First-principles data

| compound | system | functional | remark | lg(r/s⁻¹) per free surface site, gas → TS, 1 Torr, 400 °C | lg(r/s⁻¹) per free surface site, gas → TS, 1 Torr, 600 °C | lg(r/s⁻¹) per free surface site, gas → TS, 1 Torr, 800 °C | lg(r/s⁻¹) per free surface site, gas → TS, 1 Torr, 1000 °C |
|---|---|---|---|---|---|---|---|
| (2×1) phase of H-covered Si(001) | reaction PH3(g) + H* → PH2* + H2(g) (exchange with a surface group; the two bonds swap partners) at a surface Si atom, 2.36 nm² cell | transition-state theory on r²SCAN+rVV10 | not checked against measurements | -11.5 | -8.1 | -5.9 | -4.4 |